Simulation summary

We ran DFT-HSE06 on BiVO4 in P4/nbm (+1% biaxial strain in the (001) plane) and found that its calculated bandgap is 2.35 eV.

When CdCo3O4 in Cm is calculated with DFT-PBEsol (remark: not the ground state), the mean density of states in a window of roughly ±0.4 eV centred on EF is 0.695 states/eV per atom, the degree of spin polarisation around EF is -73.27 % and the highest spin magnetic moment among all atomic sites is 2.535 μB.